DFT results

formula  space group  case  method  remark  result
CoPd2Al3 intermetallic  P4/mmm, #123  -  r²SCAN+rVV10  -  density of states within about 0.4 eV of the Fermi energy 0.366 states/eV per atom; electron spin polarization in an energy window around E_F -0.64 %; largest atomic spin magnetic moment 0.778 μB
Ru2CoAl3 intermetallic  P-3m1, #164  nickel at the ruthenium position (NiRu), substitution level 1/12  PBEsol  -  density of states within about 0.4 eV of the Fermi energy 0.693 states/eV per atom
V2Mo2Al3 intermetallic  R-3m, #166  tungsten at the molybdenum position (W(Mo)), substitution level 1/8  LDA  -  density of states within about 0.4 eV of the Fermi energy 0.640 states/eV per atom
L21 TaCo2Al  -  lanthanum at the tantalum position (LaTa), substitution level 1/8  PBEsol  -  density of states within about 0.4 eV of the Fermi energy 0.631 states/eV per atom; electron spin polarization in an energy window around E_F 7.14 %; net spin magnetisation per cell 12.24 μB; largest atomic spin magnetic moment 0.908 μB
barium gold indium silicide (BaAuIn2Si)  I4mm, #107  -  r2SCAN  -  density of states within about 0.4 eV of the Fermi energy 0.335 states/eV per atom
silver copper titanium sulfide (Ag2CuTiS4)  I-42m, #121  neutral titanium vacancy (VTi), supercell size: 40 atoms  PBEsol  doubtful: the average over energy may be far from the value at the Fermi level itself, and can even change the other way  density of states within about 0.4 eV of the Fermi energy 0.562 states/eV per atom
Hf3Zr3Ti2N8  Cm  neutral N vacancy (next to 4 Hf, 1 Ti and 1 Zr), 48-atom cell  v2-sregTM  -  density of states within about 0.4 eV of the Fermi energy 0.383 states/eV per atom
Ba2Rh3IrSn4 intermetallic  P-4m2, #115  neutral rhodium vacancy (VRh) (4-fold site), supercell size: 30 atoms  rev-vdW-DF2  -  density of states within about 0.4 eV of the Fermi energy 0.644 states/eV per atom